CaPdO3 (space group C2/m, no. 12)
functional: LMBJ
CBM effective mass: 2.50 m0

NaSnAs (space group P63mc)
functional: r²SCAN+D3(BJ)
CBM effective mass: 0.26 m0

Sc3AlO6 (space group R-3, no. 148)
functional: r²SCAN+D3(BJ)
CBM effective mass: 2.81 m0

SnSi5C6 (space group P-4m2)
functional: TASK
remark: doubtful
CBM effective mass: 0.28 m0